DFT results

Compound & System & Theory & Remark & Result \\
\hline
H-covered Si$_{0.5}$Ge$_{0.5}$(100)-(2×1) in which both atoms of every dimer carry one H each & reaction Si-H* + HfCl4 → Si-Cl* + HfHCl3, 1.22 nm² cell & r2SCAN+rVV10 & not checked against measurements; one random arrangement of the alloy & reaction energy with the products still adsorbed, referenced to the separated reactants 0.52 eV; energy of the separated products relative to the separated reactants 1.18 eV; gaseous product desorption energy 0.66 eV \\
Si(100)-(2×1), with one H on each dimer atom & reaction Si-H* + MoOCl4 → Si-Cl* + MoHOCl3, 1.18 nm² cell & r2SCAN+rVV10 & not checked against measurements & reaction energy with the products still adsorbed, referenced to the separated reactants -0.51 eV; energy of the separated products relative to the separated reactants -0.21 eV; gaseous product desorption energy 0.31 eV \\
*Rh(C$_{2}$H$_{5}$)(PF$_{3}$)$_{2}$ → *Rh(C$_{2}$H$_{4}$)(PF$_{3}$)$_{2}$ + *H over Rh(111) & - & RPBE//rev-vdW-DF2 & this method puts whole depositions too far uphill & ΔE$_{rxn}$ (species adsorbed separately) 0.06 eV \\
the reaction C2H4* → CH2CH* + H* on Si-terminated CoSi2(111) & - & optB88-vdW//rev-vdW-DF2 & not checked against measurements & ΔE$_{rxn}$ (species adsorbed separately) -0.20 eV \\
breakdown of CHOH already adsorbed on ruthenium (10$\bar{1}$5) into CH* and OH* & - & RPBE//rev-vdW-DF2 & not checked against measurements & ΔE$_{rxn}$ (species adsorbed separately) -1.28 eV \\
reaction CO* → C* + O* on Ru/Si-terminated CsCl-type RuSi(110) & - & rev-vdW-DF2 & not checked against measurements & ΔE$_{rxn}$ (species adsorbed separately) 0.97 eV \\
amorphous SiO$_{2}$ with 4.1×10¹⁴ OH/cm² & reaction O-H* + SiH(NMe2)3 → O-SiH(NMe2)2* + HNMe2 (SiH(NMe2)3 = tris(dimethylamino)silane) at a full inhibitor layer of (dimethylamino)trimethylsilane (bound by SiMe3(NMe2) + H* → SiC3H9* + C2H7N; 2.8 per nm²), less one molecule per cell,, 1.45 nm² cell & ωB97M-V//r2SCAN+rVV10 & not checked against measurements; one patch of a glass that a learned potential made; the slab has a lower form & energy of the separated products relative to the separated reactants -0.97 eV \\
the reaction CHCHCHCCCHO* → CHCCCHO* + C2H2* on Mo(110) & - & r2SCAN+rVV10//rev-vdW-DF2 & not checked against measurements & ΔE$_{rxn}$ (species adsorbed separately) -1.11 eV \\
amorphous Al$_{2}$O$_{3}$ with 7.2×10¹⁴ OH/cm² & reaction O-H* + AlMe3 → O-AlMe2* + CH4 (AlMe3 = trimethylaluminium) at a full inhibitor layer of acetic acid (bound by AcOH + OH* → C2H3O2* + H2O; 5.4 per nm²), 1.11 nm² cell & HSE06-D3(BJ)//r2SCAN+rVV10 & not checked against measurements; one patch of a glass that a learned potential made; the reference layer relaxed to a lower form; the slab has a lower form & reaction energy with the products still adsorbed, referenced to the separated reactants -0.26 eV; energy of the separated products relative to the separated reactants -1.86 eV \\
clean TiN(100) surface & reaction [C4H9S]* + MoOCl4 → Cl* + [C4H9S]MoOCl3 at a full inhibitor layer of butanethiol (bound by BuSH → C4H9S* + ½ H2; 5.6 per nm²), 1.78 nm² cell & rev-vdW-DF2//r2SCAN+rVV10 & not checked against measurements; other bonds change too; the reference layer relaxed to a lower form & energy of the separated products relative to the separated reactants 1.22 eV \\
surface reaction CH$_{3}$CH(CH$_{2}$)CH$_{3}$* → CH$_{3}$C(CH$_{2}$)CH$_{3}$* + H* on the Al-terminated γ-TiAl(110) surface & - & RPBE//rev-vdW-DF2 & not checked against measurements & ΔE$_{rxn}$ (species adsorbed separately) 0.01 eV \\
*OOH → *OH + *O over Cu(111) & - & RPBE//rev-vdW-DF2 & not checked against measurements & ΔE$_{rxn}$ (species adsorbed separately) -2.35 eV \\
Ni(PF$_{3}$)$_{3}$* → Ni(PF$_{3}$)$_{2}$* + PF$_{3}$* on Si-terminated NiSi$_{2}$(111) & - & optB88-vdW//rev-vdW-DF2 & this method puts whole depositions too far uphill & ΔE$_{rxn}$ (species adsorbed separately) -0.01 eV \\
*SiH$_{2}$Cl → *SiHCl + *H over Ir(111) & - & optB88-vdW//rev-vdW-DF2 & not checked against measurements & ΔE$_{rxn}$ (species adsorbed separately) -0.84 eV \\
bare W(110) surface & reaction Ru(dmpd)2 → C14H21Ru* + H* (by C-H scission; Ru(dmpd)2 = bis(2,4-dimethylpentadienyl)ruthenium), 1.13 nm² cell & rev-vdW-DF2//r2SCAN+rVV10 & not checked against measurements & energy of the adsorbed products relative to the separated reactants, with surface annealing -5.15 eV \\
H atom transfer from adsorbed AlH(CH$_{3}$)$_{2}$Cl to the Al-terminated Al$_{3}$Ti(110) surface, leaving Al(CH$_{3}$)$_{2}$Cl* & - & rev-vdW-DF2 & this method puts whole depositions too far uphill; an adsorbate has partly split & ΔE$_{rxn}$ (species adsorbed separately) 0.18 eV \\
the reaction star-C4* → CCC* + C* on Si-terminated TaSi2(10-12) & star-C4: three bare carbon atoms around a fourth & optB88-vdW//rev-vdW-DF2 & not checked against measurements; the surface itself rearranges & ΔE$_{rxn}$ (species adsorbed separately) 0.14 eV \\
otherwise hydrogen-terminated 4H-SiC(000$\bar{1}$) surface with steps one bilayer high & reaction H(g) + CH3* → CH4(g) (abstraction by a radical) at a surface Si atom at a step's edge, a neighbouring Si bears H, 2.62 nm² cell & rev-vdW-DF2//r2SCAN+rVV10 & not checked against measurements & overall reaction energy, from separated reactants to separated products -1.24 eV \\
the reaction CH3CH(CH)NCHCNC(CH2)CH2* → CH3CH(C)NCHCNC(CH2)CH2* + H* on Ni(111) & - & rev-vdW-DF2 & not checked against measurements & ΔE$_{rxn}$ (species adsorbed separately) -0.14 eV \\
cleavage of cyclo[C(CH$_{2}$CH$_{3}$)(SiI)CHCHCHCH]* into (EtCp)* and SiI* on the Si-terminated (011) facet of IrSi (cell edges b < a < c) & - & r2SCAN+rVV10//rev-vdW-DF2 & not checked against measurements; an adsorbate has partly split & ΔE$_{rxn}$ (species adsorbed separately) 0.20 eV \\
surface decomposition of SiF$_{3}$I* to SiF$_{3}$* + I* on the Si termination of tetragonal-phase MoSi$_{2}$(112) & - & r2SCAN+rVV10//rev-vdW-DF2 & not checked against measurements & ΔE$_{rxn}$ (species adsorbed separately) -1.50 eV \\
amorphous Ta$_{2}$O$_{5}$ with 4.7×10¹⁴ OH/cm² & reaction [C4H12NSi]* + Ru(tmm)(CO)3 → [C4H12NSi]Ru(tmm)(CO)2* + CO (Ru(tmm)(CO)3 = tricarbonyl(trimethylenemethane)ruthenium) at a full inhibitor layer of bis(dimethylamino)dimethylsilane (bound by SiMe2(NMe2)2 + H* → SiC4H12N* + C2H7N; 3.1 per nm²), less one molecule per cell,, 1.27 nm² cell & optB88-vdW//r2SCAN+rVV10 & not checked against measurements; one patch of a glass that a learned potential made; the slab has a lower form & reaction energy with the products still adsorbed, referenced to the separated reactants 0.64 eV; energy of the separated products relative to the separated reactants 0.65 eV \\
H atom transfer from adsorbed SiH$_{2}$Cl to the Si-terminated Mo$_{3}$Si(110) surface, leaving SiHCl* & - & rev-vdW-DF2 & not checked against measurements & ΔE$_{rxn}$ (species adsorbed separately) 0.09 eV \\
the reaction Al(dmap)* → Al* + dmap* on Al/Ni-terminated NiAl(110) & dmap: 1-dimethylamino-2-propoxide & rev-vdW-DF2 & this method puts whole depositions too far uphill & ΔE$_{rxn}$ (species adsorbed separately) 1.22 eV \\
non-crystalline sp² BN & reaction B-N + HF → B-F + H-N of one molecule with one B-N bond, at one 1.48 Å bond picked for a low transition state, with the attacked B bonded to 3 N, and the leaving N to 3 B at angles of 102° and 143° to the bond & r2SCAN+rVV10 & this method missed its lab check on reaction energies; the glass is a bond-switching model; other bonds change too & energy of reaction from the separated gas molecule and glass, negative when energetically favored -2.81 eV \\
decomposition of chemisorbed or physisorbed SiFN(CH$_{3}$)$_{2}$ to surface-bound SiN(CH$_{3}$)$_{2}$ and F on Ni/Si-terminated NiSi(111) & - & rev-vdW-DF2 & not checked against measurements; the surface itself rearranges & ΔE$_{rxn}$ (species adsorbed separately) -0.26 eV \\
scission of chemisorbed Ir(CH$_{2}$CHCH$_{2}$) into adsorbed Ir and adsorbed CH$_{2}$CHCH$_{2}$ on Al/Ir-terminated IrAl(110) & - & optB88-vdW//rev-vdW-DF2 & this method puts whole depositions too far uphill & ΔE$_{rxn}$ (species adsorbed separately) 0.60 eV \\
amorphous HfO$_{2}$ with 6.7×10¹⁴ OH/cm² & reaction O-H* + HfCp(NMe2)3 → O-Hf(C5H5)(NMe2)2* + HNMe2 (HfCp(NMe2)3 = (cyclopentadienyl)tris(dimethylamido)hafnium) at a full inhibitor layer of CF3COOH (bound by CF3COOH + OH* → C2O2F3* + H2O; 4.2 per nm²), 1.19 nm² cell & optB88-vdW//r2SCAN+rVV10 & not checked against measurements; a surface atom is drawn up, over an unknown barrier; one patch of a glass that a learned potential made & reaction energy with the products still adsorbed, referenced to the separated reactants -0.72 eV; energy of the separated products relative to the separated reactants -0.15 eV \\
SiF$_{2}$* decomposition to SiF* + F* on the Si termination of C49-TiSi$_{2}$(021) in the a < c < b cell setting & - & optB88-vdW//rev-vdW-DF2 & not checked against measurements & ΔE$_{rxn}$ (species adsorbed separately) -0.02 eV \\
amorphous Si3N4 & reaction Si-N + H2 → Si-H + H-N of one molecule with one Si-N bond, at one 1.79 Å bond picked for a low transition state, with the attacked Si bonded to 4 N, and the leaving N to 3 Si at angles of 108° and 123° to the bond & r2SCAN on r2SCAN+rVV10 geometries & the same calculation in r2SCAN+rVV10 missed its lab check on reaction energies; a learned potential made the glass & energy of reaction from the separated gas molecule and glass, negative when energetically favored 0.07 eV \\
Al(N(CH$_{3}$)$_{2}$)3* + Ta(CH$_{3}$)$_{3}$Cl$_{2}$* → Al(N(CH$_{3}$)$_{2}$)3Cl* + Ta(CH$_{3}$)$_{3}$Cl* on the Al-terminated Al$_{3}$Ta(110) surface & - & rev-vdW-DF2 & this method puts whole depositions too far uphill; an adsorbed state has a lower form, perhaps behind a barrier & ΔE$_{rxn}$ (species adsorbed separately) -1.53 eV \\